Calculated properties

formula	symmetry	case	theory	remark	minimum Ar–Zn interatomic distance in charge state +2 [Å]
cubic MgZn3Se4	P-43m, cubic	argon at an interstitial site, ordered alloy	HSE06	the guest may have taken a host atom's site	2.81